{"compound": "Mg₃Pd₁₂Al", "space_group": "P4/mmm", "system": "point defect Al_Mg⁰ (site 2 of 2), 32-atom cell", "method": "r2SCAN+SOC", "density of states within about 0.4 eV of the Fermi level [states/eV per atom]": 0.775}
{"compound": "Li₂UN₂", "space_group": "P3̄m1", "method": "BLYP", "density of states within about 0.4 eV of the Fermi level [states/eV per atom]": 0.792, "spin polarisation near the Fermi level [%]": 55.23, "largest spin moment on one atom [μB]": 1.741}
{"compound": "Ca₃InNSb₂", "space_group": "Immm", "method": "PBEsol", "density of states within about 0.4 eV of the Fermi level [states/eV per atom]": 0.163}
{"compound": "Mg₅Pd", "space_group": "P31m", "method": "r2SCAN+rVV10", "density of states within about 0.4 eV of the Fermi level [states/eV per atom]": 0.364}